- PH$_4$I (P4/nmm): hybrid DFT (HSE06) theoretical band gap 4.82 eV
- NaCaYH$_6$ (P-6): hybrid DFT (HSE06) theoretical band gap 4.18 eV
- Sc$_6$CuC$_4$ (Cmcm): DFT (r2SCAN) theoretical band gap 0.00 eV
- LuAlO3 (I4/mcm): hybrid DFT (HSE06) theoretical band gap 5.68 eV